DFT results

the reaction Al(C2H5)2(dmap)* → Al(C2H5)(dmap)* + C2H5* on Al-terminated NiAl(100) (dmap: 1-dimethylamino-2-propoxide) was studied in RPBE//rev-vdW-DF2 (remark: no saddle was found on the path), where its energy of the proposed path's top above the adsorbed reactant equals 0.00 eV and its energy of the proposed path's top relative to the gas-phase reactant equals -0.42 eV.
MoBr3* → MoBr2* + Br* on the Mo/Si-terminated (110) surface of tetragonal MoSi2 was studied in optB88-vdW//rev-vdW-DF2 (remark: the same calculation in rev-vdW-DF2 missed its lab check; no saddle, and the path may rise further; the top lies below the separated reactants or products), where its energy of the proposed path's top above the adsorbed reactant equals 0.06 eV.